With PET-MAD-S 1.6 (machine-learned potential), we obtain for Ba2LaZrO6 [C2/m] (at 8 GPa) a lowest q = 0 optical phonon frequency ν_opt (minus sign if imaginary) of 79.32 cm⁻¹.
Calculations on Rb2ZnCl2Br2 [#139] with DFT (PBEsol) yield an electron effective mass of 0.46 m_e.
With HSE06 hybrid DFT, we obtain for Ag2CdTiS2Te2 [#42] an E_form of -0.59 eV atom⁻¹.
With AM05, we obtain for the W-Cu-Al compound W4CuAl5 [#123] an electronic DOS in a window of about ±0.2 eV centered on the Fermi energy of 0.608 states/eV per atom.
Calculations on ordered Mg0.75Cd0.25Te [#215] (uniaxial strain ∥ [111]: -0.5%) with HSE06 hybrid DFT yield a volume of 34.0 Å³/atom.
Calculations on rubidium hexafluorotantalate [#225] with DFT (PBEsol) (remark: without LO-TO splitting) yield an ω_max(Γ) of 685 cm⁻¹.
Calculations on rubidium thallium potassium hydride (Rb2TlKH4) [#65] with r2SCAN meta-GGA yield a computed direct band gap of 2.389 eV.
Calculations on C [Fd-3m] (+3% biaxial strain in the (110) plane, other dimensions held) with r2SCAN meta-GGA (remark: without LO-TO splitting) yield an ω_max(Γ) of 1293 cm⁻¹. In experiments on unstrained C (diamond, Fd-3m), the highest zone-centre phonon is 1332 cm⁻¹ (single crystal, Raman).
With r2SCAN meta-GGA, we obtain for GaAl2P2As [#156] (biaxially strained by +1.5% in the (0001) plane) a total energy per atom referenced to zero strain of 5.470 meV/atom and an avg. in-plane stress (+ = tension) of 2.752 GPa.
Calculations on ordered Fe2Ga2Si0.5Ge0.5 [#12] with optB86b-vdW (remark: not the ground state) yield a net magnetization of 0.59 μB/atom.
Calculations on the Y-Zr-Al compound YZrAl4 [#216] with PET-OMat-S (machine-learned potential) yield a volume of 19.0 Å³/atom.
With HSE06+D3, we obtain for zirconium platinum sulfide (Zr2PtS6) [#164] (+3% [1-100] uniaxial strain, lateral dimensions fixed) (remark: without LO-TO splitting) an ω_max(Γ) of 362 cm⁻¹.
Calculations on MnGeF6 [P-1] with DFT (PBEsol) yield a crystal density of 3.777 g cm⁻³, an average nearest-neighbor distance ⟨d_NN⟩ of 1.851 angstrom, a lattice constant a of 5.212 angstrom, a b lattice parameter of 5.214 angstrom, a lattice parameter c of 5.423 angstrom and a ⟨d⟩ from the Ge site to its 6 NNs of 1.817 angstrom.
With HISS, we obtain for hexagonal tricobalt nitride (biaxially strained by -0.75% in the (11-20) plane) (remark: doubtful: the cell isn't fully relaxed) a computed bandgap energy of 0.00 eV.
Calculations on La3Y3Zn3AlSn2 [#44] with HSE06 hybrid DFT yield an E_form of -0.55 eV atom⁻¹.
With HSE06 hybrid DFT, we obtain for Ga6NP4As [P3m1] a volume of 19.2 Å³/atom.